Simulation summary

Ni-for-Pt substitution with an adjacent Se vacancy in isolated monolayer 1T-PtSe2
functional: r2SCAN+rVV10+SOC
remark: such values missed their lab check
ε(+/0) − E_v: -0.07 eV
E_c − ε(+/0): 1.46 eV
defect level ε(+1/0) with respect to the vacuum level: -5.82 eV
ε(0/−) − E_v: 0.95 eV
E_c − ε(0/−): 0.44 eV
defect level ε(0/-1) with respect to the vacuum level: -4.80 eV

pristine tungsten (110) surface, one impact of a neutral 50 eV Ar atom, angle to normal: 75°, impact parameters: 1.83 Å and 1.43 Å (two top-layer W atoms), slab temperature: 0 K, depth origin: topmost host atom, positive downward
functional: r2SCAN molecular dynamics
remark: one trajectory, not a mean
E_kin,proj(t = 153.4 fs): 49.08 eV

WO3 (amorphous), reaction W-O + HCl → W-Cl + H-O of one molecule with one W-O bond, typical W–O site, d = 1.69 Å, attacked W coordinated by 5 O, leaving O coordinated by 1 W
functional: r2SCAN on r2SCAN+rVV10 geometries
remark: barely checked against measurements; a learned potential made the glass; its cells are open ones, with large voids; probably about 0.2 eV too low, to judge by coupled cluster on molecules; the search is unsure in glasses with a metal; the attacked bond doesn't fully break
relative TS energy ΔE_TS (w.r.t. the gas-phase reactant and guest-free glass): 0.84 eV
activation energy E_a from the lowest-energy pre-reaction state at the bond: 0.50 eV

TiN(111)/Hf0.5Zr0.5O2 (orthorhombic)/TiN(111) + 5.6 O/nm², Ti atom (bonded to 1 H at 2.04 Å, 3 N at 2.07 to 2.10 Å and 2 O at 2.16 to 2.38 Å; bonded to the added H; in the electrode's outer plane that the polarization points away from) at H on O's site (1.2 Å outside the electrode's outer plane that the polarization points away from) in a stack
functional: LAK ΔSCF on r2SCAN geometries
remark: atoms' shifts narrowly missed their lab check; one small model of the interface; the oxide has a head-to-head domain wall
Ti 2p3/2 XPS peak position in binding energy (E_F = 0, calibrated to one measured peak): 454.56 eV
Ti 2p core-electron binding energy (CEBE) minus its mean inside the electrode without the defect: -0.46 eV

interstitial H near the Al2O3/As-terminated GaAs(001) interface, in GaAs, 1.0 Å from interface 2 (lower As-terminated GaAs(001) face/Al2O3), bonded to 1 As for q = +1 and 1 As for q = -1
functional: r2SCAN
remark: one site in one model; the same calculation in HSE06 missed its lab check
E(+1/-1) − E_V, with E_V of GaAs: 0.57 eV

amorphous Ga-Zn oxide (Ga:Zn = 1:2), Zn atom (bonded to 4 O; to 5 O without the defect; 2.33 Å from the defect) at an O vacancy holding one H (charge +1; as H on metal; the missing O was bonded to 1 Ga and 3 Zn; nearest metals Ga at 1.7 Å, Zn at 2.2 Å, Zn at 2.3 Å, Zn at 2.6 Å and Zn at 3.4 Å)
functional: LAK on r2SCAN geometries
remark: such values missed their lab check; a learned potential made the glass
⁶⁷Zn C_Q: -26.3 MHz

4H-SiC (P63mc), S on C's site next to vanadium (V, which isn't a vacancy) on Si's site, 4H polytype, charge 0, Cs but nearly C3v symmetry, atom: the defect's S, with 3 Si and 1 V as neighbours
functional: r2SCAN
ω_E (stiffest axis, all other atoms clamped): 408 cm^-1
middle principal Einstein frequency of the atom with the rest of the lattice held fixed: 405 cm^-1
lowest vibrational wavenumber from the single-atom partial Hessian (all other atoms frozen): 393 cm^-1

α-quartz SiO2(0001), bare surface closed by siloxane (Si–O–Si) bridges, with HF added at 3.5 per nm², recoil ejection of SiF(OH) from the surface, 19.79 eV kick of the SiF(OH) group as a whole away from the surface along its normal, attached through 2 Si-O bonds, Si 2.08 Å below the topmost atom, 1.44 nm² cell at 0 K, one trajectory, fragment = kicked atoms with any co-departing ligands, minus dropped ones
functional: r2SCAN molecular dynamics
spin moment integrated in the departing fragment's atomic spheres at 7.01 fs: 0.00 Bohr magnetons
spin moment integrated in the departing fragment's atomic spheres at 14.2 fs: 0.00 Bohr magnetons
spin moment integrated in the departing fragment's atomic spheres at 23.18 fs: 0.00 Bohr magnetons
spin moment integrated in the departing fragment's atomic spheres at 35.92 fs: 0.00 Bohr magnetons
spin moment integrated in the departing fragment's atomic spheres at 66.17 fs: 0.00 Bohr magnetons
spin moment integrated in the departing fragment's atomic spheres at 119.6 fs: 0.00 Bohr magnetons

the reaction Co(CO)3(NO)* → Co(CO)3* + NO* on Co/Si-terminated CoSi(100) precovered with 20.5 Co per nm², 1.17 nm² cell
functional: harmonic transition-state theory on RPBE//rev-vdW-DF2
remark: may be too fast, as any rise to the separated fragments isn't counted
log10 of the reactive uptake coefficient per gas-surface collision at T = 300 °C: 0.0

Ga1 N1, vacancy-aluminum pair (V_Ga–Al_Ga), μ_tot(q = -1) = 2 μB, μ_tot(q = -2) = 1 μB
functional: r2SCAN
remark: such barriers missed their lab check, and real ones can be far lower
non-radiative hole-capture barrier by Marcus theory, starting from charge state -2: 0.68 eV

Ir(111) with 0.25 ML of O in fcc hollows, (2×2), band of the skeletal bend at CH bonded to two C and Ru (mixed with the antisymmetric Ru-C stretch of CH bonded to two C and Ru; skeletal bend at C bonded to two C, Ir and Ru; the lower in wavenumber of 2 such; 4 modes per cell) at the reacting site after the step RuCp2 → C10H9Ru* + H* (RuCp2 dissociates at a C-H bond of a ring), simulation cell of 1.0 nm²
functional: PBEsol
remark: such values missed their lab check in r2SCAN+rVV10; the product may have lower forms
harmonic freq. (intensity-weighted avg.): 575 cm^-1

cubic diamond (C), magnesium-vacancy complex (V_C–Mg_C), spin-1/2 center with charge -3 and approximate inversion symmetry (C_i)
functional: DD-PBE0 on HSE06 geometries
total spin population on the C atoms: 0.97 electrons
total spin population on the Mg atoms: 0.03 electrons

In-Ga-O in the amorphous phase (In:Ga at. ratio 1:2), O atom (neighbours Ga at 1.82 Å (which has 4 O), In at 2.12 Å (6 O), In at 2.15 Å (6 O)), no defects, quench #6
functional: HSE06 ΔSCF on r2SCAN geometries
remark: not checked against measurements; a learned potential made the glass
O 1s core-level shift (CLS) from the mean O binding energy in the pristine film: -0.74 eV

shorted metal-ferroelectric-metal structure of Pca2_1 HfO2(001) with N-terminated TiN(111) as top and bottom electrodes, abrupt monodomain MFM stack, ferroelectric of 8 cation layers, rs-TiN strained to its lattice, P with respect to cubic fluorite
functional: PBEsol with a finer k-mesh on r2SCAN+rVV10 geometries
remark: the same calculation in HSE06 missed its lab check; an electrode reconstructed
Schottky barrier for electrons Φ_Bn (P away from the contact): 2.61 eV
electron SBH at the interface on the head side of the polarization vector: 4.40 eV
p-type Schottky barrier with polarisation pointing away from the interface: 1.88 eV
E_F − E_V at the interface that the polarisation points towards: 0.10 eV

amorphous multicomponent oxide with In, Ga and Zn cations in a mole ratio of 1:3:6, O atom (bonded to 1 Ga and 2 Zn at 1.79 to 1.93 Å), no defects, quench #5
functional: r2SCAN
remark: such values missed their lab check; a learned potential made the glass
NQCC C_Q for ¹⁷O: 5.27 MHz
EFG asymmetry parameter η: 0.84

surface reaction cyclo[CH2CH2CH2CHCH](ads) → cyclo[CH2CH2CHCHCH](ads) + H(ads) on HfN(100) with mixed Hf/N termination
functional: rev-vdW-DF2
remark: not checked against measurements
surface reaction energy ΔE, each adsorbate in its own cell: -0.17 eV

amorphous multicomponent oxide with In, Ga and Zn cations in a mole ratio of 2:1:3, O atom (bonded to 3 In and 1 Zn; to 3 In without the defect; 3.67 Å from the defect) at interstitial H (charge +1; as a hydroxyl; nearest metals Zn at 2.5 Å, Zn at 2.5 Å, Zn at 2.6 Å, In at 2.7 Å and In at 3.2 Å)
functional: HSE06 on r2SCAN geometries
remark: such values missed their lab check; a learned potential made the glass; includes a lasting rearrangement of the glass
NQCC C_Q for ¹⁷O: 1.19 MHz

LaAlO3 (amorphous), reaction Al-O + H2 → Al-H + H-O of one molecule with one Al-O bond, at a representative 1.78 Å Al–O bond, with the attacked Al coordinated by 4 O, and the leaving O by 2 Al and 1 La at 114° and 122° to that bond
functional: PBE0-D3(BJ) on r2SCAN+rVV10 geometries
remark: not checked against measurements; a learned potential made the glass; the search is unsure in glasses with a metal
insertion energy of the intact molecule from the gas phase to a site beside the bond in the empty glass: 0.10 eV

the reaction MoO2(acac)2(g) + 11 N2H4(g) → Mo(s) + 4 HCN(g) + 6 CO(g) + 18 NH3(g), acac: acetylacetonate
functional: ωB97M-V with measured sublimation enthalpies
remark: this method missed its lab check
ΔH_rxn(298 K): -7.83 eV

one Si atom on a free-standing hexagonal BN monolayer with two adjacent atoms missing
functional: rev-vdW-DF2 on r2SCAN+rVV10 geometries
remark: barely checked against measurements; bonds of the sheet break open
relative stability vs an adatom on the pristine sheet at the deepest site (negative = more stable): -7.95 eV

a single Bi adatom at a B step (with a triangular microfacet) of Al(111)
functional: transition-state theory on RPBE with r2SCAN+rVV10's prefactor
remark: the same calculation in r2SCAN+rVV10 missed its lab check on barriers; only a scale, as the barrier is under 3 kT
terrace diffusion hop rate per path at 400 °C: 7.5e+10 s⁻¹

solid FeMn(acac)3(hfac)2, molecular solid with P-1 symmetry, 2-formula-unit primitive cell, idealized ordered version of a disordered crystal
functional: rev-vdW-DF2
D_calc: 1.705 g/cc

wurtzite ZnO (P63mc), Sn on Zn's site, net spin 0 μB at charge +2 and 1 μB at charge +1
functional: r2SCAN
remark: one charge would lose its carrier to a band; depends on the cell's size; from an extrapolated curve; such barriers missed their lab check, and real ones can be far lower
Marcus-theory energy barrier to electron capture, initial charge +2: 0.08 eV
non-radiative hole-capture barrier by Marcus theory, starting from charge state +1: 0.77 eV

clean rutile TiO2 (110) surface, ordered monolayer of the phosphonic acid C11H25O4P (R-PO(OH)2 → RPO3H* + H*, R = 11-hydroxyundecyl, H* on a surface anion)
functional: r2SCAN+rVV10 on rev-vdW-DF2 geometries
remark: not checked against measurements; sensitive to the slab's thickness; a small difference, which magnifies errors; at one density or more, protons moved, so the layer isn't quite the equation's product
reaction energy ΔE_r per molecule inserted into the monolayer (from 2.61 to 3.49 molecules/nm², negative if downhill): -3.3 eV